DFT results

Cu2HgSnSe2Te2 in Fmm2, neutral Se-on-Te antisite defect, 32-atom cell by r2SCAN+D3(BJ)-ATM => D(E) averaged from about 0.4 eV below to about 0.4 eV above E_F 0.141 states/eV per atom
HgZnS2 in Cm by r²SCAN => formation enthalpy -0.6 eV per atom
LiH3Se2O6 in Pc, neutral O-site vacancy (site 3 of 6), 48-atom cell, from the pure elements by r²SCAN => E_f 2.2 eV
CuAuAg7 in P312 by EAM (force field) => atomic volume 17 A^3/atom